Al/Al(111), single adatom at an A-type step with alternating Al and Si edge atoms / transition-state theory on PBEsol with r2SCAN+rVV10's prefactor (remark: the same calculation in r2SCAN+rVV10 missed its lab check on barriers; the adatom is metastable, as it's lower once it enters or rearranges the surface; the added element's arrangement is assumed; only a scale, as the barrier is under 3 kT) / rate per path of hopping on the terrace (25 °C) 4.4e+11 s⁻¹ / rate per path of hopping on the terrace (100 °C) 6.5e+11 s⁻¹ / rate per path of hopping on the terrace (250 °C) 1e+12 s⁻¹ / rate per path of hopping on the terrace (400 °C) 1.3e+12 s⁻¹
bare (110) face of NiAl, C atom (bonded to 3 H and C; one of 4 alike) of intact adsorbed SiH3(NiPr2), coverage 1.08 × 10¹⁴ cm⁻² / r2SCAN on r2SCAN+rVV10 geometries (remark: partly dissociated, with a bond stretched by over 18%; the hole is probably overscreened in this small cell) / Bader charge of C (with the core hole, counting its charge) -1.09 e / adsorbate's gain of Bader electrons with the core hole (which overstates the charge transfer) 0.40
α-Si3N4 (P31c), Ce on Si's site, on the 6c site with 4 N neighbours at a mean 1.74 Å / r²SCAN / distance from the Ce atom to its nearest neighbour, N (charge -2) 2.38 Å / displacement of the Ce atom from the lattice site (charge -2) 2.27 Å
second intermediate in the aqueous cleavage of the Si-N bond of Si(NH2)3-NHSi(OH)3 (a cluster model of silicon nitride) by acid hydrolysis with H3O⁺, 3 further explicit waters, etchant at 1 mol/L, associative path; at this point: adduct / ωB97M-V/SMD//B3LYP-D4 / Si-N Wiberg bond order (bond to the leaving group) 0.70 / intrinsic atomic orbital charge on the central Si 1.73 e / intrinsic atomic orbital charge on the leaving N -1.21 e / Si-O Wiberg bond order (new bond) 0.52
amorphous InGaZnO4 generated with a cooling rate of 270 K/ps, In atom (bonded to 5 O; 2.97 Å from the defect) at an O vacancy holding one H (charge -1; as H on metal; the missing O was bonded to 2 In and 2 Ga; nearest metals Ga at 2.1 Å, In at 2.4 Å, Ga at 2.4 Å, In at 2.8 Å and In at 3.2 Å) / r²SCAN (remark: not checked against measurements; a learned potential made the glass; it may ionize in a larger cell; metals trap two of the electrons, and in HSE06 such forms are almost never as stable as charge +1; includes a lasting rearrangement of the glass; without the cell's charged background, about 0.2 eV higher per unit of positive charge; with the core hole its sign may differ) / initial-state In 1s binding-energy shift (relative to its element's mean in the defect-free film) -0.08 eV / initial-state In 1s binding-energy shift (relative to the same atom without the defect) -0.19 eV
gaseous GaMe(OMe), name: methoxo(methyl)gallium / r2SCAN-D4//ωB97X-D3(BJ) (remark: not checked against measurements) / vertical ionization energy 7.64 eV / adiabatic ionization energy 6.69 eV / vertical electron affinity 0.91 eV / adiabatic electron affinity 1.34 eV / anion vertical detachment energy 1.58 eV
gaseous Ni(acac)⁻, triplet, anion of: (acetylacetonato)nickel / r2SCAN-D4//ωB97X-D3(BJ) (remark: the singlet is spin-contaminated, so the true gap is probably about twice this) / electronic energy of the singlet relative to the triplet 0.26 eV
NH2- and H-covered AlN(10-10), each outermost Al bearing one NH2 and each outermost N one H, reaction N-H* + ZnEt2 → N-ZnEt* + C2H6 (first ligand exchange), 0.93 nm² simulation cell / r2SCAN+rVV10 (remark: not checked against measurements) / adsorption energy before reaction (negative if bound) -0.76 eV / reaction energy (from the separated reactants to the separated products) -1.55 eV / reaction energy (from the separated reactants to the separated products, at the best site found) -1.63 eV / reaction energy (from the separated reactants to the adsorbed products, before desorption) -1.84 eV / desorption energy of the gaseous product 0.29 eV
wurtzite GaN (P63mc, #186), erbium incorporated on the gallium sublattice, neutral defect, directionally averaged / HSE06 (partly with r2SCAN force constants) + T-matrix and Boltzmann transport (remark: the same calculation in r2SCAN missed its lab check; from a small supercell, whose images affect the defect strongly) / threshold defect concentration (lowering the lattice thermal conductivity at 300 K by 10%) 3.1e+18 cm⁻³ / threshold defect concentration (lowering the lattice thermal conductivity at 300 K by 50%) 6.3e+19 cm⁻³
Mo(110) surface with a 1/2 ML (2×1) oxygen overlayer in threefold sites, C atom (bonded to 2 N, and to Mo of the surface) of intact adsorbed 1,3-dimethylimidazol-2-ylidene, coverage 0.89 × 10¹⁴ cm⁻² / PBEsol ΔSCF on r2SCAN+rVV10 geometries (remark: not checked against measurements) / core-level C 1s binding-energy shift (relative to C bonded to 2 N in gaseous IMe, after adding the adsorbate-free surface's work function) 0.68 eV
CH3C(N)NC(CH2)O* dissociation to CH3C(N)NCCH2* + O* at the (111) surface of copper / optB88-vdW//rev-vdW-DF2 (remark: not checked against measurements) / reaction energy (each species adsorbed separately) 1.02 eV
gas-phase dissociative ionization e⁻ + InMe(OH) → In(OH)⁺ + CH3 + 2 e⁻ / r2SCAN-D4//ωB97X-D3(BJ) (remark: not checked against measurements) / thermochemical threshold energy at 0 K 9.59 eV